Formula & System & Functional & Result \\
\hline
the third intermediate in the aqueous cleavage of the Si-O bond of SiF3-OSi(OH)3 (a cluster model of SiO2) by two HF & 3 further explicit waters, etchant at 1 mol/L, its parts already together, associative path; at this point: adduct & B3LYP-D4/C-PCM & r(Si–O_leaving) 1.952 Å \\
TS1 of Si(OH)F$_2$-OSi(OH)$_3$ + H2O (Si–O scission, H$_3$PO$_4$-assisted, aqueous, SiO$_2$ cluster model) & 3 further explicit waters, etchant at 1 mol/L, associative path; at this point: Si-O forms & B3LYP-D4/C-PCM & r(Si–O_leaving) 1.616 Å; absolute value of the imaginary frequency 172 cm-1; forming Si–O bond distance 2.231 Å; forming bond–leaving group bond angle 85 deg \\
gaseous Si(OH)2⁺ & doublet, cation of: dihydroxosilicon & ωB97X-D3(BJ) & Si–O interatomic distance (central atom to ligand) 1.576 Å; O-Si-O bond angle 115 deg \\
intermediate in the aqueous cleavage of the Si-O bond of Si(OH)2F-OSiH3 (a cluster model of SiO2) by water (helped by ethylenediamine) & 3 further explicit waters, etchant at 1 mol/L, associative path; at this point: adduct & B3LYP-D4/C-PCM & r(Si–O_leaving) 1.780 Å \\
first transition state in the aqueous cleavage of the Si-O bond of SiF2-O in the ring SiF2O(SiH2O)4 (a cluster model of SiO2) by water & 3 further explicit waters, in pure water, associative path; at this point: Si-O forms & B3LYP-D4/C-PCM & r(Si–O_leaving) 1.613 Å; absolute value of the imaginary frequency 136 cm-1; forming Si–O bond distance 2.200 Å; forming bond–leaving group bond angle 81 deg \\
first intermediate in the aqueous cleavage of the Si-O bond of Si(OH)2F-OSi(OH)3 (a cluster model of SiO2) by water & 3 further explicit waters, in pure water, associative path; at this point: adduct & B3LYP-D4/C-PCM & r(Si–O_leaving) 1.644 Å \\
first intermediate in the aqueous cleavage of the Si-O bond of Si(OH)3-OH by water (helped by H3PO4) & 3 further explicit waters, etchant at 1 mol/L, associative path; at this point: adduct & B3LYP-D4/C-PCM & r(Si–O_leaving) 1.857 Å \\
first transition state in the aqueous cleavage of the Si-O bond of Si(OH)-O at a corner of the cube Si8O12, whose other corners bear H (a cluster model of SiO2) by OH⁻ & 3 further explicit waters, etchant at 1 mol/L, associative path; at this point: Si-O forms and H transfer & B3LYP-D4/C-PCM & r(Si–O_leaving) 1.634 Å; absolute value of the imaginary frequency 198 cm-1; forming Si–O bond distance 2.437 Å; forming bond–leaving group bond angle 79 deg \\
aqueous Si-OH at a corner of the cage Si4O6, whose other corners bear H & before any attack on the bond shown by the dash & B3LYP-D4/C-PCM & r(Si–O_leaving) 1.600 Å \\
the first transition state in the aqueous cleavage of the Si-O bond of Si(OH)3-OSi(OH)3 (a cluster model of SiO2) by H2SO4 & 3 further explicit waters, etchant at 1 mol/L, its parts already together, associative path; at this point: Si-O forms and H transfer & B3LYP-D4/C-PCM & r(Si–O_leaving) 1.636 Å; absolute value of the imaginary frequency 88 cm-1; forming Si–O bond distance 2.188 Å; forming bond–leaving group bond angle 81 deg \\
the third transition state in the aqueous cleavage of the Si-O bond of SiF3-OSO2OH (a cluster model of SiO2 in sulfuric acid) by acid hydrolysis with H3O⁺ & 3 further explicit waters, etchant at 1 mol/L, associative path; at this point: Si-O breaks and 2 H transfers & B3LYP-D4/C-PCM & r(Si–O_leaving) 1.813 Å; absolute value of the imaginary frequency 247 cm-1 \\
first intermediate in the aqueous cleavage of the Si-O bond of SiF3-OSiH3 (a cluster model of SiO2) by H3PO4 with H3O⁺ & 3 further explicit waters, etchant at 1 mol/L, its parts already together, associative path; at this point: adduct & B3LYP-D4/C-PCM & r(Si–O_leaving) 1.664 Å \\